Calculated properties

PBEsol predicts that the ordered W₀.₆Mo₀.₄ (010) surface (Fmmm, no. 69) (4.5 Å thick film) has a work function φ of 4.6 eV.

PW91 predicts that neutral barium on the lanthanum site (BaLa) in BaLaAl₂Si₂ (P6/mmm, no. 191) (vs. pure elements, 36 atoms/cell) (remark: doubtful: it includes the strain energy of another functional's geometry) has a formation energy E_f of 1.0 eV.

PBE+D3(BJ) predicts that a two-dimensional structure of ordered W₀.₅Mo₀.₅Te₂ (Cm, no. 8) (2-layer-thick film) (remark: doubtful) has an E_vac − E_VBM of 4.7 eV.

vdW-DF predicts that SnSiGeO₆ (P1, no. 1) has a formation energy of -1.8 eV/atom.

PBE predicts that ordered Ge₀.₅Sn₂Si₀.₅N₄ (Pm, no. 6) has a Si–neighbour distance averaged over the 4 closest atoms of 1.803 Å and a Sn–neighbour distance averaged over the 4 closest atoms of 2.044 Å.

PBE predicts that the (100) surface of TiTaSiGe (Pmn21) (5.2 Å film) has a work function φ of 4.4 eV.

HSE06@PBE predicts that SiGe (Pmma) has a calculated widest gap in the density of states around EF of 0.910 eV and a calculated HOMO-LUMO gap of 0.910 eV. In experiments on Si0.5Ge0.5 (alloy, amorphous), the optical gap is 1.45 eV (film, hydrogenated a-Si,Ge:H, about 50 at.% Ge, glow discharge, Tauc plot).

LAK predicts that a neutral vacancy on the phosphorus sublattice (VP) in zincblende gallium phosphide (F4̄3m, no. 216) (32-atom host supercell) (remark: doubtful) has a net spin magnetisation per cell of 0.002 μ_B and a max. atomic spin moment ms of 0.000 μ_B.